Simulation summary

a-HfO2 with an OH site density of 6.7 sites/nm², reaction OctSH → C8H17S* + H* (by S-H scission; OctSH = 1-octanethiol), 2.39 nm² surface unit cell by ωB97M-V//r2SCAN+rVV10 (remark: r2SCAN+rVV10 missed its lab check on barriers; one patch of a glass that a learned potential made) => activation barrier (from the adsorbed state) 0.56 eV, transition-state energy (relative to the separated reactants) -1.09 eV
TiN(111), with a full layer of O in the places of the next N, and H on one O in three, carrying the product of O-H* + Mo(MeCp)(CO)2(NO) → O-Mo(CO)2(NO)* + MeCpH, H2 adsorbed, 0.93 nm² surface unit cell by transition-state theory on optB88-vdW//r2SCAN+rVV10 (remark: not checked against measurements) => Arrhenius activation energy of molecular desorption (250 °C) 0.04 eV, log10 of the rate constant of molecular desorption in s⁻¹ (150 °C) 12.4, log10 of the rate constant of molecular desorption in s⁻¹ (250 °C) 12.5, log10 of the rate constant of molecular desorption in s⁻¹ (350 °C) 12.6, log10 of the rate constant of molecular desorption in s⁻¹ (450 °C) 12.6